Computed values

Crystal; Space group; System; Theory; Isomer shift against a source of ¹⁸⁹Ir (Os) [mm/s]
Ba3ZrOs2O9; P6_3/mmc, #194; 189Os nuclear gamma resonance (NGR) spectrum; r2SCAN meta-GGA; 0.79